| formula | case | method | remark | result |
|---|---|---|---|---|
| zinc-blende Si$_{0.5}$Ge$_{0.5}$ | C interstitial ($\mathrm{C_{i}}$), an ordered alloy, charge +1, C2v symmetry, local vibrational mode: the 4th highest of 4, in a phonon gap | r²SCAN | its lab check passed, but had no case like this | vibrational frequency in the harmonic approximation 278 cm^-1; harmonic LVM frequency (defect carbon as ¹³C instead of ¹²C) 269 cm^-1 |
| Mo (110), bare | CF3COOH adsorbed, in-plane cell area 1.12 nm², pressure of the gas 10 Pa | transition-state theory on rev-vdW-DF2//r²SCAN+rVV10 | this method missed its lab check on desorption | base-10 logarithm of the equilibrium fractional coverage of the intact adsorbate at 250 °C, without reactions 0.0 |
| low quartz (silica) | F–Al complex (FO–AlSi), charge +1, spin 1/2, about C1 symmetry, nucleus: Al with 3 O at 1.65 to 1.72 Å and 1 F at 1.81 Å, part of the defect, 1.72 Å from the atom with the most spin | r²SCAN on HSE06 geometries | HSE06, which gave the structure, may spread the hole too far | ²⁷Al C$_Q$ -17.8 MHz; Voronoi atomic spin population ρ -0.011 electrons |
| the reaction CCHCHCHC* → CHCHC* + CHC* on Ru(0001) | - | rev-vdW-DF2 | - | r‡(C–C), breaking bond 2.10 Å; abs(ν$_{imag}$) at the TS, rigid slab 403 cm^-1; net Bader charge of the adsorbate at the transition state -1.22 e; ΔZPE‡ (forward) -0.12 eV |